{"compound": "TaVIr6Al4", "space_group": "I4/mmm", "system": "+2.4% uniaxial strain along [001]", "method": "SevenNet-0 (machine-learned potential)", "energy relative to the unstrained cell [meV/atom]": 2.431, "uniaxial stress, positive in tension [GPa]": 2.453}
{"compound": "Cr1 Ir1 Ta2", "space_group": "P4/mmm", "system": "(001) biaxial strain, ε = -1.2%", "method": "HSE06", "remark": "without LO-TO splitting", "top optical phonon [cm-1]": 299}
{"compound": "Y2TeS", "space_group": "R-3m", "method": "optB88-vdW", "energy of formation [eV/atom]": -1.84}
{"compound": "Zn2CdHgS3Se", "space_group": "Pm", "system": "+1.2% biaxial strain in the (001) plane", "method": "GW (G₀W₀@HSE06)", "calculated band gap [eV]": 1.82}
{"compound": "Pt2 Ta5", "space_group": "I4/mmm", "method": "r2SCAN+rVV10", "energy of formation [eV/atom]": -0.39}
{"compound": "Al1 Ca4 Zn1", "space_group": "P4/mmm", "method": "LDA", "volume [Å³/atom]": 27.9}
{"compound": "Na1 S2 Zr1", "space_group": "R-3m", "method": "HSE06", "density of states within about 0.2 eV of the Fermi level [states/eV per atom]": 0.313, "mean Fermi velocity [10⁵ m/s]": 6.431}
{"compound": "K1 O2 Rh1", "space_group": "P6_3/mmc", "method": "PBEsol", "bulk modulus [GPa]": 126}